Calculated properties

| Crystal | Symmetry | System | Functional | Result | experiment |
|---|---|---|---|---|---|
| CsNaSnSe$_{2}$ | Pnma | - | r²SCAN+rVV10 | net magnetic moment 0.0 μB per atom | - |
| K2Pb2S3 | R32 | - | r2SCAN meta-GGA | formation energy -0.9 eV per atom | - |
| Tl$_{2}$Cu$_{2}$MgO$_{4}$ | I4/mmm | - | r²SCAN+rVV10 | largest atomic moment 0.51 μB; magnetisation 0.00 T; lead of parallel spins over the best other order -57 meV per magnetic atom | - |
| BaCu2SiSe4 | Ama2 | - | DFT (PBE) | formation energy -0.8 eV per atom | - |
| Sc$_{3}$As$_{2}$ | P4/mbm | - | DFT (PBE) | formation energy -1.1 eV per atom | - |
| Li3CuTiS4 | P63mc | - | HSE06 hybrid DFT | theoretical band gap 2.3 eV | - |
| AuCd | Cmcm | - | r2SCAN meta-GGA | density 13.26 g/cm³; energy above competing phases 6 meV/atom; cohesive energy 2.46 eV/atom; states at Fermi level 0.28 per eV per atom | AuCd (trigonal, P31m): density = 14.02 g/cm³ (298 K, X-ray density, X-ray diffraction) |
| kesterite Cu2ZnSnSe4 | I-4 | - | HSE06 hybrid DFT | theoretical band gap 0.8 eV | band gap = 1.0 eV (kesterite, approximate value) |
| PaMnSi$_{2}$ | Pnma | - | r2SCAN meta-GGA | largest atomic moment 2.61 μB; magnetisation 0.00 T; size of the spin polarisation at Fermi level 0.0 %; lead of parallel spins over the best other order -19 meV per magnetic atom | - |
| TiOF | C2/m | double counting: following, kelvin: 600 | PBEsol+DMFT at 600 K, paramagnetic | paramagnet's gap by DMFT 0.0 eV; mass enhancement by DMFT 1.5; electronic heat capacity coefficient γ by DMFT, per formula unit 4.1 mJ/(mol K²); paramagnet's largest lasting local moment along one axis by DMFT 0.3 μB; largest instantaneous local moment along one axis by DMFT 1.35 μB | - |
| La$_{7}$Se$_{8}$ | Fm-3m | - | r2SCAN meta-GGA | shear modulus 32 GPa; Young's modulus 82 GPa | - |
| YNi8 | I4/mmm | - | DFT (PBE) | volume 12 Å³ per atom | - |